DFT results

formula; space group; theory; remark; result
orthorhombic perovskite BaHfS3; -; r²SCAN+rVV10; -; calculated least direct gap 1.53 eV
rhombohedral Ba2HgMoO6; No. 148; DFT (r2SCAN); -; net moment 0.00 μB per atom
monoclinic Li2CoGeO4; No. 7; DFT (r2SCAN); -; net moment 0.00 μB per atom
α-CrO(OH); No. 160; PBE+U; the magnetic order is undecided; "largest atomic moment 2.49 μB; magnetisation 0.97 T; lead of parallel spins over the best other order 0.0 meV per magnetic atom"
monoclinic Cs3Ni2O5; No. 8; r²SCAN+U; the magnetic order is undecided; "largest atomic moment 1.87 μB; magnetisation 0.05 T; lead of parallel spins over the best other order -257 meV per magnetic atom"
KLuTe2; R-3m; hybrid DFT (HSE06); -; calculated band gap 2.08 eV
hexagonal NaTaS2; No. 187; hybrid DFT (HSE06); -; calculated least direct gap 1.95 eV
orthorhombic Cs2K2OF2; No. 65; DFT (r2SCAN); -; volume 25.9 Å³ per atom